First-principles data

formula, system, method, remark, result
an isolated pair of neutral Mo and W atoms, "lowest electronic state found, relative to the separate atoms", scalar-relativistic ωB97M-V, "not checked against measurements; lacks spin-orbit coupling, which matters here", interaction potential at an internuclear distance of 1.8 Å -1.580 eV; interaction potential at an internuclear distance of 2 Å -2.800 eV
gas-phase reaction AlH(CH3)F → AlF + CH4, -, CCSD(T)//PBE0-D3(BJ), the same calculation in ωB97M-V missed its lab check on main-group barriers, enthalpy of activation at 298 K for a single step 349.9 kJ/mol